3C-SiC [F-43m], Ta on C's site, charge +1, Ta relaxed off the site, no free-carrier scattering, 1e20 defects/cm³ | PBEsol (partly with r2SCAN force constants) + T-matrix and Boltzmann transport (remark: the same calculation in r2SCAN missed its lab check on dopants that give free carriers; the defect's scattering is probably a little low; from a small supercell, whose images affect the defect strongly) | average phonon-defect scattering rate at 2 THz: 7.1 ns⁻¹ | average phonon-defect scattering rate at 3 THz: 350 ns⁻¹ | average phonon-defect scattering rate at 4 THz: 290 ns⁻¹ | average phonon-defect scattering rate at 6 THz: 120 ns⁻¹ | average phonon-defect scattering rate at 8 THz: 210 ns⁻¹ | average phonon-defect scattering rate at 12 THz: 180 ns⁻¹
H2S adsorbed on bare α-Al2O3(1-102), coverage 0.82 per nm², reacted: split into SH (on Al) and H (on O), 1 S-H bond opened | HSE06-D3//r2SCAN+rVV10 (remark: not checked against measurements; other products may be lower) | adsorption energy of the reacted state relative to the gas-phase molecule (negative if exothermic): -1.49 eV
indium bismuthide [P4/nmm, no. 129], crystal structure from r2SCAN | DFT (PBEsol) (remark: without dispersion, so weakly bound layers or chains may lie too far apart) | average carrier speed at the Fermi level: 7.40 ×10⁵ m/s
product complex (PC) for the abstraction TaBr5(g) + CH3(g) → TaBr4(g) + CH3Br(g), spin-1/2 state | PW6B95-D3(BJ)//ωB97X-D3(BJ) (remark: not checked against measurements; strong spin-orbit coupling is left out) | ΔH(298 K) relative to separated reactants: -54.6 kJ/mol
anatase titanium dioxide, manganese at the titanium position | HSE06 hybrid DFT | r_min(Mn–O), charge state q = +3: 1.81 angstrom | Mn off-site displacement, q = +3: 0.08 angstrom | r_min(Mn–O), charge state q = +2: 1.82 angstrom | Mn off-site displacement, q = +2: 0.09 angstrom | r_min(Mn–O), charge state q = +1: 1.84 angstrom | Mn off-site displacement, q = +1: 0.08 angstrom
the reaction CHC(O)O* + O* → CC(O)O* + OH* on Mo(321) | harmonic transition-state theory on r2SCAN+rVV10//rev-vdW-DF2 (remark: the same calculation in rev-vdW-DF2 missed its lab check on barriers) | 200 °C forward rate constant per site at unit coverages, log10(k/s⁻¹): 1.3 | 300 °C forward rate constant per site at unit coverages, log10(k/s⁻¹): 3.4 | 400 °C forward rate constant per site at unit coverages, log10(k/s⁻¹): 4.8 | log10 of the reverse rate coefficient in s⁻¹ per surface site at 300 °C, for unit coverages of the reacting species: 5.1
a-InGaZnO4, O atom (bonded to 2 In and 1 Ga; 3.43 Å from the defect) at interstitial H (charge -1; as a hydroxyl; nearest metals Zn at 2.3 Å, Ga at 2.5 Å, Zn at 2.8 Å, Ga at 2.9 Å and Ga at 3.2 Å) | LAK on r2SCAN geometries (remark: such values missed their lab check; a learned potential made the glass; it may ionize in a larger cell; metals trap two of the electrons, and in HSE06 such forms are almost never as stable as charge +1; includes a lasting rearrangement of the glass) | C_Q (e²qQ/h) of ¹⁷O: 3.29 MHz
TaN [P-6m2], randomly placed H atoms on N sites, 11.8 per 100 lattice sites, or 24% of the N sites | DFT (PBEsol) (remark: many defects may have changed form on relaxing; not fully relaxed) | closest H···H contact: 1.84 angstrom | shortest H–N distance: 2.14 angstrom | shortest H–Ta distance: 1.86 angstrom | closest N···N contact: 2.65 angstrom | shortest N–Ta distance: 2.00 angstrom | closest Ta···Ta contact: 2.43 angstrom
the gas-phase reaction C6H5NH2 + Si(NH2)4 → NH3 + Si(NH2)3(NHC6H5), second reactant: a molecular model of an amino group; surface modeled: silicon nitride | ωB97M-V//ωB97X-D3(BJ) | κ_Eckart (highest TS, 100 °C): 2.2 | κ_Eckart (highest TS, 200 °C): 1.6 | κ_Eckart (highest TS, 300 °C): 1.4 | κ_Eckart (highest TS, 400 °C): 1.3
β-gallium oxide, nitrogen interstitial, total magnetic moment 1 μB for q = +4 and 0 μB for q = +3 | HISS (remark: the same atoms are lower as another defect; such values missed their lab check) | energy released on relaxing charge state +4 from the equilibrium geometry of charge state +3 to its own: 1.92 eV | Huang-Rhys parameter for charge state +4, from the relaxed geometry of charge state +3: 48 | energy of the effective phonon mode at charge +4, 1D configuration coordinate for the +4/+3 transition: 37 meV | energy released on relaxing charge state +3 from the equilibrium geometry of charge state +4 to its own: 2.19 eV | Huang-Rhys parameter for charge state +3, from the relaxed geometry of charge state +4: 43 | energy of the effective phonon mode at charge +3, 1D configuration coordinate for the +4/+3 transition: 48 meV
Y-doped anatase TiO2 with 2 Y on the Ti sublattice and 2 H at interstitial sites per 8 f.u., energetically preferred among sampled configurations, mechanically free | r2SCAN+rVV10 (remark: this method missed its lab check; the anatase cell is partly reconstructed; these methods wrongly put other TiO2 phases below rutile) | energy relative to rutile: -38.9 meV per formula unit
gas-phase dissociative electron attachment e⁻ + Si(vinyl)F2 → SiF2 + C2H3⁻ | PBE0-D3(BJ)//ωB97X-D3(BJ) (remark: not checked against measurements) | thermodynamic threshold (T = 0 K): 1.70 eV
α-cristobalite SiO2(101) surface with 4.9 single silanol groups per nm², F atom (in C2H5F4W; bonded to W; accepting an H bond from O; one of 3 alike) of the adsorbed product of the step O-WF5* + BEt3 → O-WEtF4* + BEt2F (earlier: WF6 binds at O-H and loses F as HF), 0.61 nm⁻² coverage | r2SCAN ΔSCF on r2SCAN+rVV10 geometries (remark: its lab check passed, but had no case like this; the product may have lower forms) | binding energy Eb of the fluorine 1s level with respect to the vacuum level of the surface without adsorbates (calibrated to one measured line): 691.33 eV
W (110), bare, reaction APTES → Si(OEt)2(C3H8N)* + OEt* (APTES = (3-aminopropyl)triethoxysilane), slab cell with a surface area of 1.13 nm² | r2SCAN+rVV10 | dTS(Si–O) of the bond cleaved in the reaction: 2.18 angstrom | lower bound on the imaginary frequency of the transition state: 203 cm-1 | zero-point energy of the transition state less that of the separated reactants: -0.09 eV
O vacancy with added NH near the a-HfO2/a-InGa3Zn2O8 interface, in the amorphous InGa3Zn2O8, 0.7 Å away from interface 1 | TASK (remark: one site in one model; a metastable level in HSE06; the glass itself may hold the carrier; the passivant doesn't stay bonded at the defect; includes a wider rearrangement of the stack; the same calculation in HSE06 missed its lab check) | (+2/+1) charge transition level above the VBM of amorphous InGa3Zn2O8: 1.99 eV
dimerized Si0.5Ge0.5(100)-(2×1) with all dimer atoms singly capped by hydrogen, etch step (*Ge)(*GeH)(*Si)SiH + H2O(g) → (*GeH)(*Si)SiH(OH) + *GeH (H2O breaking the Si-Ge back bond), reacting Si initially bonded to H (1.49 Å), Si (2.36 Å), Ge (2.40 Å) and Ge (2.45 Å), breaking the 2.40 Å bond, cell area 1.22 nm² | RPBE//r2SCAN+rVV10 (remark: not checked against measurements; one random arrangement of the alloy) | energy change on adsorption of the intact reactant (negative if bound): 0.08 eV | reaction energy ΔEr (product relative to isolated reactants): 0.53 eV | reaction energy at the most favourable site found (product relative to separated reactants): 0.49 eV